## Ca-La-Al compound CaLaAl2 [Amm2, no. 38]
r²SCAN results
nearest neighbours (Al–Al): 2.67 Å
nearest neighbours (Ca–Al): 3.30 Å
nearest neighbours (La–Al): 3.30 Å

## Li-Mg-In compound LiMg2In3 [Cmmm, no. 65]
r²SCAN results
nearest neighbours (Li–In): 3.08 Å
nearest neighbours (Mg–In): 3.11 Å